Computed values

Calculations on Ge$_3$SiO$_8$ [Cmmm] (biaxially strained by +1% in the (100) plane) with PBE yield a m$_h$* (harmonic average over directions) of 1.359 mₑ, a strain energy per atom of 3.164 meV per atom and an average of the two in-plane principal stresses (tension taken as positive) of 5.834 GPa.